crystal & symmetry & case & method & remark & result & experiment \\
\hline
orthorhombic Co$_5$NiIn$_6$ & #65 & - & PET-OMat-S (machine-learned potential) & - & lowest optical-branch frequency at the BZ center (negative for an imaginary mode) 69.17 1/cm & - \\
tetragonal FeNiCu$_2$ & #99 & - & PET-OMat-S (machine-learned potential) & - & lowest optical-branch frequency at the BZ center (negative for an imaginary mode) 132.4 1/cm & - \\
PtTe2 & P63/mmc & - & rev-vdW-DF2 & - & E$_f$ -0.11 eV atom⁻¹ & PtTe2 (P-3m1): formation enthalpy = -14 kcal/mol, or -0.202 eV/atom (298 K) \\
tetragonal K$_2$Sc$_2$As$_2$O & #139 & - & SCAN+rVV10 & doubtful: it includes the strain energy of another functional's geometry & E$_f$ -1.73 eV atom⁻¹ & - \\
Zr4InSiC2 & P-6m2 & - & PBEsol & - & volume per atom 16.9 Å^3/atom & - \\
orthorhombic Cu$_2$CdSiS$_4$ & #40 & - & PBEsol & - & near-Fermi-level density of states (DOS, window half-width ≈ 0.4 eV) 0.239 states/eV per atom; relative energy vs. I$\bar{4}$2m ordering 144.9 meV/atom & - \\
betaII-Li$_2$MnSiO$_4$ & - & - & PBE+U & - & computed band gap on the k-point mesh, which may exceed the true gap (0 if below 0.1 eV) 3.36 eV & - \\
tetragonal Cs$_2$AgBr$_7$ & #139 & - & PBEsol & - & volume per atom 34.9 Å^3/atom & - \\
cubic Tl$_2$RbAsF$_6$ & #225 & - & HSEsol & - & computed lowest direct bandgap 3.861 eV; median optical excitation energy 8.944 eV & - \\
tetragonal ordered ScW$_{0.5}$Mo$_{0.5}$ & #99 & - & PBEsol+DMFT & - & largest long-lived d-shell local moment in the paramagnetic state 0.072 μ_B; maximum equal-time d-shell moment 1.730 μ_B; quasiparticle mass enhancement factor m*/m$_b$ 1.023 & - \\
211 MAX phase Nb$_2$AlC & - & - & r2SCAN & - & volume per atom 14.6 Å^3/atom & - \\
Fr2NiF6 & Fm-3m & -0.75% biaxial strain in the (001) plane & PBEsol & - & directionally averaged hole effective mass (harmonic mean) 2.927 mₑ; elastic strain energy 0.492 meV/atom; average in-plane normal stress (+ tensile, − compressive) -0.240 GPa & - \\
monoclinic La$_2$Si$_2$O$_7$ & #12 & - & HSE06 & - & computed band gap 6.31 eV & - \\
rhombohedral ordered Ta$_{0.5}$Nb$_{0.5}$Mo$_6$ & #148 & (0001) in-plane biaxial strain of +0.75% & r2SCAN & - & lattice constant a 11.94 angstrom; c lattice constant 5.463 angstrom; ρ 10.53 g/cm³; mean nearest-neighbour (NN) spacing 2.727 angstrom; shortest Ta–neighbor distance in the first coordination shell 2.731 angstrom; longest Ta–neighbour distance in the first coordination sphere 2.780 angstrom & - \\
rhombohedral SrBi$_2$SnO$_6$ & #146 & - & HSE06 & - & lattice constant a 6.000 angstrom; c lattice constant 15.24 angstrom; ρ 7.553 g/cm³; mean nearest-neighbour (NN) spacing 2.157 angstrom; shortest Bi–neighbor distance in the first coordination shell 2.203 angstrom; longest Bi–neighbour distance in the first coordination sphere 2.675 angstrom & - \\
monoclinic HfTi$_2$N$_3$ & #12 & - & PET-OMat-S (machine-learned potential) & - & shear modulus (VRH average) 147.1 GPa; Young's modulus E in the Hill approximation 370.2 GPa; isotropic Poisson ratio (VRH) 0.258; longitudinal acoustic velocity (polycrystalline average) 7.332 km s⁻¹; S-wave velocity of the polycrystalline material 4.185 km s⁻¹; Debye temperature from elastic constants 633.9 K & - \\
cubic RhCo$_3$O & #221 & - & PBEsol & - & E$_f$ -0.08 eV atom⁻¹ & - \\
cubic PtAg$_3$ & #221 & - & r2SCAN & - & average electron speed at the Fermi level 9.475 10⁵ m/s; shear modulus (VRH average) 37.30 GPa; Young's modulus E in the Hill approximation 102.5 GPa; C11 162.6 GPa; C12 121.7 GPa; C44 55.74 GPa & - \\
tetragonal Y$_2$Mn$_3$CoGa$_4$ & #115 & keeping the Y$_2$Mn$_3$CoSi$_4$ lattice & PBEsol & - & near-Fermi-level density of states (DOS, window half-width ≈ 0.2 eV) 0.756 states/eV per atom; electron spin polarization in an energy window around E$_F$ -18.33 %; maximum local spin moment 2.380 μ_B & - \\
hexagonal Ti$_2$InN & #194 & - & PBEsol & - & volume per atom 14.0 Å^3/atom & - \\
tetragonal Na$_3$GaI$_4$ & #139 & - & r2SCAN & - & m$_e$* 0.30 mₑ & - \\
trigonal YSc$_2$S$_3$ & #164 & - & MACE-MPA-0 (machine-learned potential) & - & lowest optical-branch frequency at the BZ center (negative for an imaginary mode) 108.5 1/cm & - \\
monoclinic NaSnF$_2$Br & #11 & keeping the NaSnF$_2$Cl lattice & r²SCANh & - & computed band gap 4.01 eV & - \\
rhombohedral Lu$_5$CuSe$_6$S$_2$ & #160 & - & PBEsol & - & E$_f$ -1.60 eV atom⁻¹ & - \\